formula & system & theory & remark & C 1s BE shift from gas-phase Al(CH3)2(OiPr) (reference atom: C bonded to 3 H and C) [eV] \\
\hline
a-SiO2 functionalized with OH at 4.1 groups/nm² & C atom (in C3H7AlO; bonded to 3 H and C; one of 2 alike) of the adsorbed product of the step O-H* + O-AlMe(OiPr)* → (O)2Al(OiPr)* + CH4 (earlier: AlMe2(OiPr) monomer binds at O-H and loses Me as CH4), adsorbate coverage of 0.69 per nm² & HSE06 ΔSCF on r2SCAN+rVV10 geometries & not checked against measurements; one small patch, and a learned potential made the glass; the surface is metastable, as it has a lower form; the product may have lower forms & 0.43 \\